Simulation summary

diamond cubic Si (Fd-3m), Au$_{Si}$-Cr$_{i}$ associate, charge -1, spin 2, about Cs symmetry, nucleus: Au with 4 Si at 2.32 to 2.48 Å and 1 Cr at 2.59 Å, part of the defect, 2.59 Å from the atom with the most spin by hybrid DFT (HSE06) (remark: transition-metal guests' couplings missed their lab check; sensitive to the k-mesh; rough, as it's sensitive to the k-mesh) => ¹⁹⁷Au isotropic hyperfine coupling constant 8.41 MHz, b(¹⁹⁷Au) (A$_∥$ = A$_{iso}$ + 2b) -2.83 MHz